{"compound": "SnTe2", "space_group": "I-42d", "method": "DFT-r2SCAN", "bulk modulus [GPa]": 11}
{"compound": "TiAl2", "space_group": "I41/amd", "system": "(001) surface", "method": "DFT-r2SCAN", "surface energy [J/m²]": 1.7}